Sr2AlNbO6 (P4/mmm) / HLE17 (remark: doubtful) / hole effective mass (harmonic mean over directions) 1.446 m_e
Ga$_{2}$AlPAs$_{2}$ (P3m1) / GFN1-xTB (tight binding) / elastic stiffness constant C$_{44}$ 28.37 GPa / Hill-averaged Poisson ratio 0.275 / empirical-model Hv 4.883 GPa / isotropic aggregate V$_{P}$ 4.966 km/s / S-wave velocity of the polycrystalline material 2.767 km/s / Debye temperature from elastic constants 323.7 K
Cu3Au-type PtCu$_{3}$ / DFT-PBEsol (remark: doubtful) / Fermi velocity averaged over the Fermi surface 4.964 10⁵ m/s
TaW$_{4}$ (I4/m) / vdW-DF-cx / average DOS within approximately ±0.2 eV of the Fermi level 0.371 states/eV per atom
SnGeSe$_{3}$ (P$\bar{3}$1m) / r2SCAN+rVV10 / V/N 25.9 A^3/atom
W$_{4}$CuAgGa$_{2}$ (Pm), -1.5% (001) biaxial strain / DFT-PBEsol / V/N 15.0 A^3/atom
CsFeO2 (Fd-3m) / DFT-HSE06 (remark: not the ground state) / magnetic moment per atom 1.25 μ_B/atom
Sc$_{2}$Ni$_{2}$Zn (Immm), at a pressure of 2 GPa / DFT-r2SCAN / average DOS within approximately ±0.2 eV of the Fermi level 0.590 states/eV per atom